We ran DD-RSH-CAM on a palladium interstitial defect (Pd$_{i}$) in cubic CaF$_{2}$ (remark: a lower state may be missing; this method missed its lab check on levels) and found that its no-phonon line energy for electron trapping by the defect in charge state +2 is 7.29 eV, its reorganization energy for electron capture by the q = +2 defect is 2.37 eV, its average phonon energy ⟨ħω⟩ for electron trapping at a defect of charge +2 is 54 meV, its lower bound on the HR factor for electron capture at charge +2 is 43.8, its classical energy barrier to non-radiative electron capture by the defect in charge state +2 is 2.56 eV and its vertical emission energy for radiative electron capture by the +2 state is 4.92 eV.
When zirconium at the magnesium position (Zr$_{Mg}$) in cubic ordered Mg$_{0.25}$Zn$_{0.75}$Se [No. 215] (ordered alloy) is calculated with DD-RSH-CAM, the zero-phonon line for hole capture in charge state +1 is 1.80 eV, the lattice relaxation energy for hole capture by the +1 charge state is 0.36 eV, the average phonon energy ⟨ħω⟩ for hole trapping at a defect of charge +1 is 25 meV, the lower bound to the Huang-Rhys S factor for hole capture at a centre in charge state +1 is 14.4, the classical nonradiative hole-trapping barrier (defect charge +1 before capture) is 1.40 eV and the luminescence peak if a centre of charge +1 captures a hole radiatively is 1.43 eV.